Calculated properties

When an isolated system of one neutral thallium atom and one neutral lead atom (lowest electronic state found, relative to the separated-atom limit) is calculated with scalar-relativistic LDA (remark: not checked against measurements; lacks spin-orbit coupling, which matters here), the interaction energy at a separation of 2 Å is 3.705 eV, the interaction energy at a separation of 2.2 Å is 0.260 eV, the interaction energy at a separation of 2.4 Å is -1.400 eV and the interaction energy at a separation of 2.6 Å is -2.159 eV.
We ran scalar-relativistic PBE0 on an isolated pair of neutral C and Re atoms (lowest electronic state found, relative to the separate atoms) (remark: not checked against measurements) and found that its interaction energy at a separation of 0.2 Å is 7128.3 eV, its interaction energy at a separation of 0.25 Å is 4349.4 eV, its interaction energy at a separation of 0.3 Å is 2837.2 eV, its interaction energy at a separation of 0.35 Å is 1914.0 eV, its interaction energy at a separation of 0.4 Å is 1323.3 eV and its interaction energy at a separation of 0.45 Å is 939.1 eV.
We ran scalar-relativistic PBE0 on an isolated system of one neutral yttrium atom and one neutral antimony atom (lowest electronic state found, relative to the separated-atom limit) (remark: not checked against measurements) and found that its interaction energy at a separation of 1.3 Å is 76.27 eV, its interaction energy at a separation of 1.4 Å is 52.12 eV, its interaction energy at a separation of 1.5 Å is 35.54 eV, its interaction energy at a separation of 1.6 Å is 24.20 eV, its interaction energy at a separation of 1.8 Å is 10.43 eV and its interaction energy at a separation of 2 Å is 3.277 eV.
We ran scalar-relativistic CCSD(T) on an isolated system of one neutral nitrogen atom and one neutral strontium atom (lowest electronic state found, relative to the separated-atom limit) (remark: not checked against measurements) and found that its interaction energy at a separation of 0.45 Å is 781.5 eV, its interaction energy at a separation of 0.5 Å is 581.6 eV, its interaction energy at a separation of 0.6 Å is 341.0 eV, its interaction energy at a separation of 0.7 Å is 205.1 eV, its interaction energy at a separation of 0.8 Å is 122.1 eV and its interaction energy at a separation of 0.9 Å is 72.28 eV.
When an isolated system of one neutral indium atom and one neutral tantalum atom (lowest electronic state found, relative to the separated-atom limit) is calculated with scalar-relativistic r2SCAN (remark: not checked against measurements; lacks spin-orbit coupling, which matters here), the interaction energy at a separation of 1.1 Å is 172.3 eV, the interaction energy at a separation of 1.2 Å is 113.2 eV, the interaction energy at a separation of 1.3 Å is 74.77 eV, the interaction energy at a separation of 1.4 Å is 49.62 eV, the interaction energy at a separation of 1.5 Å is 33.01 eV and the interaction energy at a separation of 1.6 Å is 21.96 eV.
When an isolated system of one neutral lanthanum atom and one neutral tungsten atom (lowest electronic state found, relative to the separated-atom limit) is calculated with scalar-relativistic LDA (remark: not checked against measurements), the interaction energy at a separation of 0.4 Å is 8730.4 eV, the interaction energy at a separation of 0.45 Å is 6036.0 eV, the interaction energy at a separation of 0.5 Å is 4322.2 eV, the interaction energy at a separation of 0.6 Å is 2363.9 eV, the interaction energy at a separation of 0.7 Å is 1347.1 eV and the interaction energy at a separation of 0.8 Å is 794.0 eV.
When an isolated system of one neutral fluorine atom and one neutral mercury atom (lowest electronic state found, relative to the separated-atom limit) is calculated with scalar-relativistic MP2 (remark: not checked against measurements), the interaction energy at a separation of 0.25 Å is 6960.5 eV, the interaction energy at a separation of 0.3 Å is 4474.4 eV, the interaction energy at a separation of 0.35 Å is 3006.8 eV, the interaction energy at a separation of 0.4 Å is 2103.2 eV, the interaction energy at a separation of 0.45 Å is 1512.4 eV and the interaction energy at a separation of 0.5 Å is 1105.3 eV.
We ran scalar-relativistic MP2 on an isolated pair of neutral Sc and Y atoms (lowest electronic state found, relative to the separate atoms) (remark: not checked against measurements) and found that its interaction energy at a separation of 0.9 Å is 200.5 eV, its interaction energy at a separation of 1 Å is 130.1 eV, its interaction energy at a separation of 1.1 Å is 85.09 eV, its interaction energy at a separation of 1.2 Å is 55.90 eV, its interaction energy at a separation of 1.3 Å is 36.95 eV and its interaction energy at a separation of 1.4 Å is 24.30 eV.